Simulation summary

gas-phase reaction Nb((CH3)3CN)(N(CH3)2)3 → Nb((CH3)3CN)(CH3NCH2)(N(CH3)2) + HN(CH3)2
functional: transition-state theory on CCSD(T)//PBE0-D3(BJ) with Lindemann falloff
remark: the same calculation in ωB97M-V missed its lab check on main-group rates; the saddle lies below the separated products
log10 of the upper-bound first-order rate constant (s⁻¹) at 300 °C under 100 Pa of N2: -1.8

a-In–Ga–Zn–O with cation ratio In:Ga:Zn = 1:1:4, O atom (neighbours Ga at 1.81 Å (which has 4 O), Zn at 1.86 Å (4 O), Zn at 1.93 Å (4 O)), undefected host, quenched structure no. 6
functional: HSE06 ΔSCF on r2SCAN geometries
remark: not checked against measurements; a learned potential made the glass
oxygen 1s core-level binding energy minus its mean value in the film without defects: 0.10 eV

AlN(10-10) surface with each top-layer Al capped by one NH2 and each top-layer N by one H, band of the wag of NH2 bonded to Al (one mode per cell) at the reacting site after the step N-H* + Hf(NMe2)4 → N-Hf(NMe2)3* + HNMe2, 0.9 nm² supercell
functional: DFT-PBEsol
remark: not checked against measurements; the product may have lower forms; less sure, as it couples to atoms that were held; rough, from few k-points
in-plane infrared intensity I_x + I_y per cell: 290 km/mol

isolated Sr atom on defective free-standing ML 1T-ZrS2 (one V_S, upper S sublayer), landing site when arriving from above
functional: r2SCAN+rVV10
remark: this method missed its lab check
vertical displacement from the sheet midplane, upward positive: 2.81 angstrom

interstitial Ni in amorphous Zr2Al2O7, charge state +1, E_F at midgap, averaged over the lowest-energy site of each cell
functional: HSE06 on r2SCAN geometries
remark: not checked against measurements; a learned potential made the glass
solution energy relative to a free Ni atom: -3.05 eV

m-HfO2, W substitutional on Hf adjacent to H at an interstitial site (W_Hf–H_i), q = 0, point group C1
functional: DFT (r2SCAN)
hydrogen–tungsten bond distance in the defect center: 1.651 angstrom
net spin magnetic moment: 1 μ_B

tetragonal (P42/nmc) phase of HfO2 doped with Nd on 6.25% of cation sites, with 1.56% of the O sites vacant for charge compensation, epitaxial constraint: polar phase (001), biaxial strain 0%, orientation of lowest energy for this phase, 1 SQS, Hf30Nd2O63
functional: DFT (LDA)
remark: not checked against measurements; the tetragonal cell is distorted, and is tetragonal only on average
smallest of the three pseudocubic lattice parameters: 5.000 angstrom
intermediate pseudocubic lattice constant: 5.053 angstrom
length of the longest pseudocubic cell edge: 5.206 angstrom

amorphous In-Ga-Zn oxide (In:Ga:Zn = 3:2:1), O atom (bonded to 3 Ga; 3.88 Å from the defect) at interstitial H (charge -1; as a hydroxyl; nearest metals Ga at 2.4 Å, In at 2.8 Å, In at 3.0 Å, In at 3.2 Å and Ga at 3.2 Å)
functional: DFT (r2SCAN)
remark: such values missed their lab check; a learned potential made the glass; it may ionize in a larger cell; metals trap two of the electrons, and in HSE06 such forms are almost never as stable as charge +1; includes a lasting rearrangement of the glass
¹⁷O quadrupolar coupling constant C_Q: 5.11 MHz
EFG asymmetry parameter η: 0.62

SiH2I2 adsorbed at Ni/Si-terminated NiSi(111) with 1.9 nm⁻² of pre-adsorbed Me-amd, 1.54 nm² cell, Me-amd: N,N'-dimethylacetamidinate
functional: optB88-vdW//rev-vdW-DF2
remark: the same calculation in rev-vdW-DF2 missed its lab check on clean surfaces; a pose with a barely broken bond is lower; an adsorbed state may be short-lived; it may split as it lands; the search may have missed a lower arrangement of the layer; the clean surface's cell may differ in width; it binds differently on the clean surface
change in adsorption energy relative to the clean surface (positive = weaker binding): -0.07 eV

Al8As7Sb in F-43m, No. 216, C at an interstitial site (C_i), chemically ordered alloy
functional: DD-RSH-CAM
remark: a charge may not be stable; a lower state may be missing; this method missed its lab check
charge-state transition level (−/2−) referenced to the VBM: 1.64 eV
charge-state transition level (−/2−) under the CBM: 0.14 eV

surface-hydroxylated α-Al2O3(0001) with bridge-bonded OH at an areal density of 15.3 nm⁻², band of the Mo-F stretch of F bonded to Mo (the lower in wavenumber of 2 such; one mode per cell) at the reacting site after the step O-H* + MoF6 → O-MoF5* + HF, 1.4 nm² supercell
functional: DFT-PBEsol
remark: such values missed their lab check in r2SCAN+rVV10; the product may have lower forms; less sure, as it couples to atoms that were held
harmonic vibrational wavenumber ν̃: 560 1/cm

ZrSi2 (zirconium silicide) in Cmcm, No. 63, (010) cleavage, C49, cell axes c < a < b, cleavage between planes separated by 1.53 Å, Si exposed on each surface
functional: DFT (r2SCAN)
dangling-bond density of the as-cut surface: 44.4 per nm²
elastic stiffness C′_33 (x′_3 along the plane normal): 188 GPa

NiSi2 (nickel silicide) in Fm-3m, No. 225, Pt at an interstitial site (Pt_i)
functional: RPBE on r2SCAN geometries
remark: not checked against measurements; it pushes an atom of Ni off its site
solution energy of Pt relative to bulk Pt: 0.74 eV

InGaZnO4 (indium gallium zinc oxide) in P2/m, No. 10, Zn-on-Ga antisite adjacent to a missing Ga atom (Zn_Ga–V_Ga), cation-ordered structure, total magnetic moment 2 μB for q = 0 and 1 μB for q = -1
functional: r2SCAN + one-dimensional multiphonon theory with HSE06 coupling
remark: the carrier changes its orbital on the way; such values missed their lab check badly, and real capture can be far faster
hole-capture cross section of the -1 charge state at 300 K, direct multiphonon process: 1.9e-14 cm²

N vacancy plus O close to the interface between SiO2 and the (1-100) face of GaN, at a depth of 0.5 Å in the GaN from interface 1
functional: DFT (r2SCAN)
remark: one site in one model; not checked against measurements
O binding energy at fixed charge state q = -1 (free-atom reference, positive = bound): 7.57 eV

C at an interstitial site near the interface of nitrided SiO2 on 4H-SiC(11-20), 0.9 Å into the 4H-SiC from interface 2, bonded to 1 O at charge +2, bonded to 1 N + 3 Si at charge -2
functional: HISS
remark: one site in one model; shallow levels aren't counted; includes a wider rearrangement of the stack; its depth differs with its charge
thermodynamically stable charge state with E_F at the 4H-SiC valence band maximum: 2 e
thermodynamically stable charge state with the Fermi level at the 4H-SiC CBM: -2 e